DFT results

The (10-10) surface of Zr3Ir2RhGa3 [P-62m] (18.6 Å film) was studied in r2SCAN+SOC, where its workfunction equals 4.1 eV.